ZrCl4 in P2/c, no. 13 | HSEsol | calculated bandgap energy: 4.78 eV
VNi8 (110) surface in I4/mmm, no. 139, film thickness 10.4 Å | MEAM (force field) | surface formation energy: 2.15 J m-2
ordered In2S1.5Se1.5 in C2, no. 5, As incorporated on the Se sublattice (As_Se) (site 2 of 2), substituted fraction x = 1/9 | r2SCAN | energy of substitution: 1.95 eV
WPO5 in C2/c, no. 15, Cl incorporated on the O sublattice (Cl_O) (site 2 of 3), substituted fraction x = 1/20 | PBEsol | near-Fermi-level density of states (DOS, window half-width ≈ 0.4 eV): 0.423 states/eV per atom
NbSe2 in P63/mmc, no. 194, As incorporated on the Nb sublattice (As_Nb) (site 1 of 2), substituted fraction x = 1/12 | r2SCAN+D3(BJ) | cell parameter a: 3.511 Å | c-axis lattice parameter: 24.72 Å | average of the 6 shortest interatomic distances from the doping site: 2.592 Å | atomic volume change ΔΩ/Ω0: 1.317 %
Cd3InAlO6 in R3m, no. 160, neutral missing O atom (v_O) (site 3 of 6), 33-atom supercell | HSE06 | calculated maximum gap around the Fermi energy: 0.229 eV | calculated energy of the lowest unoccupied state relative to the highest occupied state: 0.229 eV
Zr3Au2In in P4/mmm, no. 123, neutral missing Zr atom (v_Zr) (next to 4 Au, 4 In and 4 Zr), relative to the pure elements, supercell of 24 atoms | r2SCAN (remark: doubtful) | ΔEf: 1.94 eV
Rh5AgIn4 (101) surface in P4/mmm, no. 123, film thickness 12.5 Å | r2SCAN | nearest-neighbor distance averaged over all atoms: 2.689 Å | separation of the film's two opposite outermost atomic planes: 11.75 Å | minimum atomic pair distance r_min: 2.589 Å
MoVS4, sheet | HSE06 | work function Φ: 6.12 eV
Ce3SnS8 in Pm-3m, no. 221 | r2SCAN | crystallographic density Dx: 4.723 g/cm3 | nearest-neighbor distance averaged over all atoms: 2.832 Å | cell parameter a: 6.540 Å | mean nearest-neighbour (NN) distance of cerium for a coordination number of 8: 2.831 Å | mean nearest-neighbour (NN) distance of tin for a coordination number of 8: 2.833 Å
Bi6O3GeS5 in Cm, no. 8, dopants on mutually distant sites | PET-OMat-S (machine-learned potential) (remark: doubtful: it includes the strain energy of another functional's geometry) | E(pair) − E(isolated defects): -0.929 eV
Au13Cu2 in P-1 | MACE-MPA-0 (machine-learned potential) | G_VRH: 20.47 GPa | Hill-averaged Young's modulus: 58.46 GPa | νH: 0.428 | speed of sound (longitudinal, polycrystalline): 3.077 km s⁻¹ | polycrystalline transverse sound velocity: 1.094 km s⁻¹ | θD^el: 142.8 K